Simulation summary

4H-SiC, doped with 10^20.3 cm⁻³ Al, grown at 2200 °C with anion share 1; r²SCAN; log10 of the hole concentration in cm⁻³: 20.11; log10 of the compensating charge concentration in cm⁻³: 16.07; dopant chemical potential relative to saturation: -0.359 eV